DFT results

| crystal | symmetry | case | theory | average volume per atom [Å³ per atom] |
|---|---|---|---|---|
| orthorhombic Mo2 Ta1 | Fmmm, no. 69 | (001)-plane biaxial strain: -0.75% | PBE | 16.4 |